First-principles data

At the harmonic transition-state theory on RPBE//rev-vdW-DF2 level, SiH2I2* → SiHI2* + H* on Si-terminated PtSi(011) (b < a < c) with 10.1 F nm⁻² preadsorbed (supercell area of 1.58 nm²) (remark: the surface itself rearranges; the layer rearranges into a lower form than its reference; an adsorbed state may be short-lived; it may split as it lands; the layer has a lower arrangement that the search missed; counts from the reactant's rearranged layer; the top may be too high, as its layer is in a higher form than the reactant's; may include a further rebuilding of the surface; the reactant is unbound in this method, so this means little) shows a 200 °C forward rate constant, log10(k/s⁻¹) of 0.4, a 300 °C forward rate constant, log10(k/s⁻¹) of 2.4 and a 400 °C forward rate constant, log10(k/s⁻¹) of 3.7.
According to r2SCAN, a near-interface Ge vacancy in SiO2/Si0.5Ge0.5(001) (Si0.5Ge0.5 pseudomorphic to Si) (z = 4.9 Å into Si0.5Ge0.5, with z = 0 at interface 1, site surrounded by 2 Ge and 2 Si nearest neighbours) (remark: one site in one model; shallow levels aren't counted; the defect moves or rebonds away from this site; its rebonding leaves an atom further out short of a bond) has a q(EF = E_VBM), Si0.5Ge0.5 of -1 e and a most stable defect charge when the Fermi energy is at the bottom of the Si0.5Ge0.5 conduction band of -2 e.
At the r²SCAN with half a core hole level, an O atom (neighbours Ga at 1.87 Å (which has 4 O), Ga at 1.96 Å (5 O), Ga at 2.00 Å (4 O), Ga at 2.25 Å (5 O); 2.92 Å from the defect) at an O vacancy (charge +2; the missing O was bonded to 3 Ga; nearest metals Ga at 2.3 Å, Ga at 2.3 Å, Ga at 2.9 Å, Ga at 3.0 Å and Zn at 3.3 Å) in amorphous Ga-Zn oxide (Ga:Zn = 5:1) (1 eV broadening, energy scale calibrated to ZnO's measured peak) (remark: not checked against measurements; a learned potential made the glass; includes a lasting rearrangement of the glass) shows an oxygen K-edge photoabsorption cross section at peak 1 of 2 of 1.23 Mb and an O K-edge XANES peak height (absolute cross section, 2nd of 2 peaks) of 0.98 Mb.
According to rev-vdW-DF2, gaseous Ga2(C8H5F3NO)2(OtBu)4 (C8H5F3NO has SMILES [O-]C(=Cc1ccccn1)C(F)(F)F) (from the crystal with space group P21/c, 4 formula units per primitive cell, hypothetical packing copied from the Al analogue) has a dipole moment magnitude of 6.19 D, a ⟨Ga–O⟩ of 1.931 Å and a ⟨Ga–N⟩ of 2.109 Å.
According to rev-vdW-DF2, interstitial nitrogen just below the aluminum-terminated (100) surface of NiAl (weakest-bound N at 4.5 atoms/nm² (3/cell), most stable site at 2.15–4.3 Å depth, others still adsorbed) (remark: this method missed its lab check on pure metals) has a ΔE vs. N(ads) of 2.34 eV.
According to HSE06 on r²SCAN geometries, an In atom (neighbours O at 2.10, 2.10, 2.16, 2.17, 2.21 and 2.45 Å; nearest metal Ga at 3.06 Å; 5.3 Å from the defect) at an O vacancy with one H 4.1 Å away (charge 0; as H on metal; the missing O was bonded to 2 In, 1 Ga and 1 Zn; the metals nearest to the vacant site are In at 1.9 Å, In at 2.1 Å, Zn at 2.2 Å, Ga at 3.3 Å and Ga at 3.4 Å) in am-InGaZnO4 (remark: a learned potential made the glass; it may ionize in a larger cell; this form is never the stable one in HSE06) has a site-projected s spin magnetisation (PAW sphere) of 0.004 electrons, a p contribution to the atom's net spin in its projector augmented-wave (PAW) sphere of 0.001 electrons and a l = 2 spin population in the atom's PAW augmentation sphere of 0.000 electrons.
At the HSE06-D3(BJ)//r²SCAN+rVV10 level, the reaction N-Ti(NH2)2(NMe2)* + NH3 → N-Ti(NH2)3* + HNMe2 (co-reactant's ligand exchange; following N-H* + Ti(NMe2)4 → N-Ti(NMe2)3* + HNMe2 and then N-Ti(NMe2)3* + NH3 → N-Ti(NH2)(NMe2)2* + HNMe2 and then N-Ti(NH2)(NMe2)2* + NH3 → N-Ti(NH2)2(NMe2)* + HNMe2; the grafted Ti is bonded to one NH of the surface) on β-Si3N4(0001) functionalized with 6.0 NH2 and 6.0 NH per square nanometer (cell area 1.50 nm²) shows an energy of the slab's lowest unoccupied state relative to the vacuum level after reaction and removal of any gas-phase product of -0.86 eV.
At the r²SCAN with semicore states level, an In atom (bonded to 6 O at 2.08 to 2.49 Å) in amorphous In-Ga oxide (In:Ga = 1:1) (defect-free, quenched sample 6) (remark: such values missed their lab check, which had only other elements; a learned potential made the glass) shows a C_Q (e²qQ/h) of ¹¹⁵In of -235 MHz.
At the rev-vdW-DF2 on r²SCAN+rVV10 geometries level, the reaction P-O + H2S → P-SH + H-O of one molecule with one P-O bond in phosphosilicate glass (PSG) with P:Si = 1:8 (Si32P4O74 model) (local environment of one typical 1.56 Å bond: 4 O around the attacked P, 1 P and 1 Si around the departing O, with a 153° bond angle at the latter) (remark: the same calculation in r2SCAN+rVV10 missed its lab check on reaction energies; the glass is a bond-switching model) shows a ΔrE relative to the infinitely separated molecule and glass, negative if exoergic of 0.72 eV.
According to r²SCAN+rVV10, the band of the antisymmetric deformation of CH3 bonded to O (2 modes per cell) at the reacting site after the step O-H* + Hf(MeCp)2Me(OMe) → O-Hf(MeCp)Me(OMe)* + MeCpH on α-cristobalite SiO2(101) with 4.9 single silanols per nm² (1.6 nm² cell) (remark: not checked against measurements; the product may have lower forms) has an IR band intensity per simulation cell (electric field along the surface normal) of 2.4 km/mol.
At the HSE06 level, a Fe-on-Hf substitution in HfZrO4 (space group Pc) (total spin moment of 5 μB in the -1 charge state and 4 μB in the -2 charge state) (remark: such values missed their lab check) shows a Franck–Condon energy EFC in final charge state -1, from the ground-state geometry of initial charge state -2 of 0.98 eV, a mean number of phonons emitted (Huang–Rhys factor) on relaxing in charge state -1 from the charge -2 geometry of 18, an effective vibrational energy ħΩ of the charge -1 state along the -1/-2 configuration coordinate of 49 meV, a Franck–Condon energy EFC in final charge state -2, from the ground-state geometry of initial charge state -1 of 0.98 eV, a mean number of phonons emitted (Huang–Rhys factor) on relaxing in charge state -2 from the charge -1 geometry of 19 and an effective vibrational energy ħΩ of the charge -2 state along the -1/-2 configuration coordinate of 45 meV.
According to r2SCAN, cleavage on the (100) plane of BeTe (space group F-43m) (cut between atomic planes 1.42 Å apart, with Be outermost on one side and Te on the other) has a traction at a rigid opening displacement of 0.15 Å of 7.39 GPa, a traction at a rigid opening displacement of 0.3 Å of 13.2 GPa, a traction at a rigid opening displacement of 0.45 Å of 17.6 GPa, a traction at a rigid opening displacement of 0.6 Å of 20.5 GPa, a traction at a rigid opening displacement of 0.8 Å of 22.7 GPa and a traction at a rigid opening displacement of 0.95 Å of 23.2 GPa.